With LAK on r2SCAN geometries, we obtain for an O atom (bonded to 1 In and 2 Ga; 2.82 Å from the defect) at an O vacancy with one H 3.4 Å away (charge -1; as H on metal; the missing O was bonded to 2 In, 1 Ga and 1 Zn; the metals nearest to the vacant site are In at 1.5 Å, In at 1.8 Å, In at 2.6 Å, In at 2.8 Å and Ga at 3.4 Å) in amorphous indium gallium zinc oxide with an atomic ratio of In:Ga:Zn = 2:3:1 (remark: such values missed their lab check; a learned potential made the glass; metals trap two of the electrons, and in HSE06 such forms are almost never as stable as charge +1) a ¹⁷O C_Q of 4.45 MHz.